Compound; Symmetry; Case; Functional; Remark; Result; expt.
rutile VO2; -; +1.12% shear, axes [110] and [001]; AM05; -; theoretical band gap E_g 0.00 eV; unstrained VO2 (phase not stated): optical gap = 0.6 eV (threshold of d-d transitions, semiconducting phase, optical absorption)
Co2 N1; Pbcn; -; MGGAC; -; mean density of states in a window of roughly ±0.4 eV centred on E_F 0.925 states/eV per atom; -
Ag1 Ni2 Pb1; P4/mmm; -; HSE06 hybrid DFT; -; mean density of states in a window of roughly ±0.4 eV centred on E_F 0.392 states/eV per atom; -
Al1 As1 H1 Rb1; P6_3mc; -; DFT-LDA; -; enthalpy of formation -0.51 eV atom⁻¹; -
double perovskite Ba2YNbO6; -; +1% axial strain in the [111] direction; GLLB-SC; doubtful; harmonic mean of the directional hole effective masses 1.902 m_e; -
Co1 Cu8 Pt4 Ru1; P2/m; -; SOGGA; -; net magnetic moment μ 0.13 μ_B/atom; -
Sc4PdNi3; R-3m; -; r2SCAN meta-GGA; -; atomic volume 16.2 Å3/atom; -
MgHf2B6; P6/mmm; -; DFT (PBEsol); -; enthalpy of formation -0.75 eV atom⁻¹; -
Ca4 Cl1 Sb1 Se2; I4/mmm; -; HSE06 hybrid DFT; -; theoretical band gap E_g 2.05 eV; -
LaIn2O4; Cmcm; -; SevenNet-0 (machine-learned potential); -; enthalpy of formation -2.04 eV atom⁻¹; -
Cr1 Ta1 W1; P-4m2; -; PET-OMat-S (machine-learned potential); -; enthalpy of formation -0.01 eV atom⁻¹; -
ordered GaTe0.25Se0.75; Cm; +0.8% axial strain in the [010] direction; r2SCAN+D3(BJ); -; "harmonic mean of the directional hole effective masses 0.305 m_e; energy relative to the unstrained structure 0.405 meV per atom; uniaxial normal stress (compression negative) 0.665 GPa"; -